Computed values

cubic antiperovskite Sr3SiO (Pm-3m)
functional: r²SCAN
D_calc: 3.992 g/cc
avg. NN distance rNN: 2.726 Å
cell length a: 5.036 Å
average distance d_avg from Si to the 12 nearest atoms: 3.561 Å

VWB₄ (Pmma), 2/2 superlattice
functional: AM05
average DOS within approximately ±0.4 eV of the Fermi level: 0.456 states/eV per atom

ordered Hf₀.₅Ti₀.₅I₂.₅Br₀.₅ (Amm2), 2/2 superlattice
functional: r2SCAN+D3(BJ)
remark: doubtful: the k-mesh, or the interpolation on it, may be too coarse
magnetic moment: 0.06 Bohr magnetons per atom

FeCl₂, free-standing 2D crystal, 2L, θ = 0°, Cl aligned over a deeper Cl atom
functional: HSEsol
remark: doubtful: the run may have ended in a false, metastable or unconverged electronic or spin state
largest local magnetic moment (spin contribution): 3.658 μ_B

Rb₂Pt₃S₄ (Fmmm)
functional: GGA-PBEsol
hole effective mass (harmonic mean over directions): 0.999 m_0

Ta₂NiIrP₂ (P2₁/m), 4/4 superlattice
functional: GGA-PBEsol
E_f: -0.77 eV per atom

AgIn₃As₂Se₂ (P4̄m2)
functional: PET-OMAD-S (machine-learned potential)
stiffness matrix element C44: 26.16 GPa
highest phonon frequency at q = 0 for the cell used in the calculation: 219.2 cm⁻¹
Poisson's ratio (Voigt–Reuss–Hill average): 0.337
polycrystalline P-wave velocity: 3.703 km/s
shear sound speed (polycrystalline): 1.837 km/s
ΘD (elastic): 202.6 K

Hf2Ru2SiGe (P-6m2), 1 + 1 superlattice
functional: MS-B86bl
average DOS within approximately ±0.4 eV of the Fermi level: 0.634 states/eV per atom